DFT results

Within r2SCAN, transport of a substitutional S atom with an accompanying vacancy on the Rh sublattice along the Σ3 (112)[1-10] symmetric tilt grain boundary of CsCl-prototype RhAl (remark: not checked against measurements) is found to have a segregation energy referenced to the identical defect in bulk RhAl (negative values favor segregation) of -1.89 eV.